Ca$_{2}$CuUS$_{5}$ in Cmc2$_{1}$, No. 36 by r2SCAN shifted to the HSE06 gap → static refractive index n(0) 2.49, high-frequency dielectric constant 6.20, refractive index at 589 nm 2.86, optical birefringence (λ → ∞) 0.262, birefringence (λ = 589 nm) 0.572, lowest photon energy with direct absorption coefficient α$_{dir}$ ≥ 1 μm⁻¹ 1.78 eV
LaY2NpO8 in P2/m by r2SCAN shifted to the HSE06 gap → static refractive index n(0) 2.42, high-frequency dielectric constant 5.85, refractive index at 589 nm 2.77, optical birefringence (λ → ∞) 0.165, birefringence (λ = 589 nm) 0.349, lowest photon energy with direct absorption coefficient α$_{dir}$ ≥ 1 μm⁻¹ 1.97 eV
RbK2OF in P21/m by r2SCAN shifted to the HSE06 gap → static refractive index n(0) 1.60, high-frequency dielectric constant 2.55, refractive index at 589 nm 1.65, optical birefringence (λ → ∞) 0.054, birefringence (λ = 589 nm) 0.075, lowest photon energy with direct absorption coefficient α$_{dir}$ ≥ 1 μm⁻¹ 2.94 eV
YAlTe$_{3}$ in Ama2, No. 40 by r2SCAN+rVV10 shifted to the HSE06 gap → static refractive index n(0) 2.65, high-frequency dielectric constant 7.00, refractive index at 589 nm 3.09, optical birefringence (λ → ∞) 0.140, birefringence (λ = 589 nm) 0.309, lowest photon energy with direct absorption coefficient α$_{dir}$ ≥ 1 μm⁻¹ 2.08 eV
PbAt$_{2}$ in P6$_{3}$mc, No. 186 by r2SCAN+rVV10 shifted to the HSE06 gap → static refractive index n(0) 2.74, high-frequency dielectric constant 7.51, refractive index at 589 nm 3.11, optical birefringence (λ → ∞) 0.010, birefringence (λ = 589 nm) 0.044, lowest photon energy with direct absorption coefficient α$_{dir}$ ≥ 1 μm⁻¹ 2.50 eV
Cs$_{3}$HoEr$_{2}$S$_{6}$ in C2/m, No. 12 by r2SCAN+rVV10 shifted to the HSE06 gap → static refractive index n(0) 2.18, high-frequency dielectric constant 4.74, refractive index at 589 nm 2.27, optical birefringence (λ → ∞) 0.050, birefringence (λ = 589 nm) 0.063, constringence 16
Cs3Cd2Br2Cl5 in I4/mmm by r2SCAN+rVV10 shifted to the HSE06 gap → static refractive index n(0) 1.77, high-frequency dielectric constant 3.14, refractive index at 589 nm 1.81, optical birefringence (λ → ∞) 0.021, birefringence (λ = 589 nm) 0.024, constringence 31
RbIrPbH6 in P3m1 by r2SCAN shifted to the HSE06 gap → static refractive index n(0) 2.19, high-frequency dielectric constant 4.78, refractive index at 589 nm 2.31, optical birefringence (λ → ∞) 0.301, birefringence (λ = 589 nm) 0.370, constringence 12
Sr$_{3}$P$_{14}$ in P2$_{1}$/c, No. 14 by r2SCAN shifted to the HSE06 gap → static refractive index n(0) 2.82, high-frequency dielectric constant 7.93, refractive index at 589 nm 3.14, optical birefringence (λ → ∞) 0.098, birefringence (λ = 589 nm) 0.154, lowest photon energy with direct absorption coefficient α$_{dir}$ ≥ 1 μm⁻¹ 2.61 eV
C$_{8}$H$_{15}$FN$_{6}$O$_{4}$S in P$\bar{1}$, No. 2 by r2SCAN+rVV10 shifted to the HSE06 gap → static refractive index n(0) 1.67, high-frequency dielectric constant 2.80, refractive index at 589 nm 1.70, optical birefringence (λ → ∞) 0.336, birefringence (λ = 589 nm) 0.371, constringence 31
CrBr$_{2}$Cl in C2/m, No. 12 by r2SCAN+U+rVV10 shifted to the HSE06 gap → static refractive index n(0) 2.11, high-frequency dielectric constant 4.47, refractive index at 589 nm 2.23, optical birefringence (λ → ∞) 0.144, birefringence (λ = 589 nm) 0.191, constringence 12
RbPuSiS$_{4}$ in P$\bar{1}$, No. 2 by r2SCAN+rVV10 shifted to the HSE06 gap → static refractive index n(0) 2.08, high-frequency dielectric constant 4.32, refractive index at 589 nm 2.15, optical birefringence (λ → ∞) 0.100, birefringence (λ = 589 nm) 0.128, constringence 17